DFT results

Al(C2H5)2Cl adsorbed on Al/Sc-terminated Al3Sc(111) by optB88-vdW//rev-vdW-DF2 (remark: the same calculation in rev-vdW-DF2 missed its lab check) → adsorption energy (negative if bound) -1.77 eV, formation energy (against Al(s), CH4(g), HCl(g) and H2(g)) -0.27 eV
octafluorocyclobutane adsorbed on bare α-quartz SiO2(0001), closed by siloxane bridges, non-dissociative adsorption, θ = 0.70 nm⁻² by HSE06-D3//r²SCAN+rVV10 (remark: not checked against measurements) → adsorption energy (negative if bound) -0.26 eV
Rh(acac)(cod) adsorbed on Rh(111) precovered with 2.5 CH3 per nm², 1.57 nm² cell, acac: acetylacetonate, cod: 1,5-cyclooctadiene by RPBE//rev-vdW-DF2 (remark: the same calculation in rev-vdW-DF2 missed its lab check on clean surfaces; the layer rearranges into a higher form than its reference, and a lower one may exist; the search may have missed a lower arrangement of the layer) → adsorption energy (negative if bound) 0.29 eV, change in adsorption energy from the clean surface (positive if weaker) -0.21 eV
MoHCp(CO)3 adsorbed on Mo(110) by optB88-vdW//rev-vdW-DF2 (remark: the same calculation in rev-vdW-DF2 missed its lab check; some starts fell apart, so it may be short-lived) → adsorption energy (negative if bound) -5.23 eV, formation energy (against Mo(s), CH4(g), H2O(g) and H2(g)) 5.82 eV
ZrCl4 adsorbate on a bare germanium (100) substrate, p(2×2) buckled-dimer surface, non-dissociative adsorption, θ = 0.78 nm⁻² by ωB97M-V//r²SCAN+rVV10 (remark: the same calculation in r2SCAN+rVV10 missed its lab check) → adsorption energy (negative if bound) -1.45 eV
I/HfSi(210) (adatom, Si-terminated surface, b < c < a) by r²SCAN+rVV10//rev-vdW-DF2 (remark: the same calculation in rev-vdW-DF2 missed its lab check) → adsorption energy (negative if bound) -2.99 eV, formation energy (against HI(g) and H2(g)) -1.89 eV
HiPr-amd adsorbed on Ni/Si-terminated NiSi(111), HiPr-amd: N,N'-diisopropylacetamidine by r²SCAN+rVV10//rev-vdW-DF2 (remark: the same calculation in rev-vdW-DF2 missed its lab check) → adsorption energy (negative if bound) -2.68 eV, formation energy (against CH4(g), NH3(g) and H2(g)) 4.93 eV
MoOBr adsorbed on the Si-terminated Mo3Si(110) surface by r²SCAN+rVV10//rev-vdW-DF2 (remark: the same calculation in rev-vdW-DF2 missed its lab check) → adsorption energy (negative if bound) -5.16 eV, formation energy (against Mo(s), HBr(g), H2O(g) and H2(g)) -1.97 eV
adsorbed MoCl5 on amorphous HfO2 at an OH coverage of 6.7 groups per nm², non-dissociative adsorption, θ = 0.84 nm⁻² by r²SCAN+rVV10 (remark: not checked against measurements; one small patch, and a learned potential made the glass; a bond of the surface opens) → adsorption energy (negative if bound) -2.87 eV
iPr-dad adsorbed on Al/Co-terminated CoAl(110), iPr-dad: 1,4-diisopropyl-1,4-diazabutadiene by RPBE//rev-vdW-DF2 (remark: the same calculation in rev-vdW-DF2 missed its lab check) → adsorption energy (negative if bound) -0.92 eV, formation energy (against CH4(g), NH3(g) and H2(g)) 8.68 eV
RuO2 adsorbed on the Al-terminated RuAl(100) surface by rev-vdW-DF2 (remark: this method missed its lab check) → adsorption energy (negative if bound) -6.31 eV, formation energy (against Ru(s), H2O(g) and H2(g)) -0.28 eV
pyridine adsorbed on TiN(111), with a full layer of NH in the places of the next N, non-dissociative adsorption, θ = 1.08 nm⁻² by rev-vdW-DF2 (remark: not checked against measurements; an idealized termination) → adsorption energy (negative if bound) -0.41 eV
HCl on θ-TaN(0001), clean Ta-terminated slab, non-dissociative adsorption, θ = 1.12 nm⁻² by rev-vdW-DF2 (remark: the same calculation in r2SCAN+rVV10 missed its lab check; the surface is metastable, as it has a lower form; at best metastable, as a reacted form is lower in r2SCAN+rVV10) → adsorption energy (negative if bound) -0.32 eV
H2S on clean Pt(111), non-dissociative adsorption, θ = 0.94 nm⁻² by r²SCAN+rVV10 (remark: this method missed its lab check) → adsorption energy (negative if bound) -1.22 eV
cyclo[CH2CH2CH2CH2CHCH] surface species on copper (111) by rev-vdW-DF2 (remark: this method missed its lab check) → adsorption energy (negative if bound) -0.61 eV, formation energy (against CH4(g) and H2(g)) 4.62 eV
CoCp(CO)2 adsorbed on AlN(0001), with NH2 on three in four of the top Al atoms and NH3 on the rest, non-dissociative adsorption, θ = 1.00 nm⁻² by r²SCAN+rVV10 (remark: not checked against measurements; the slab has an unscreened polarization field) → adsorption energy (negative if bound) -0.61 eV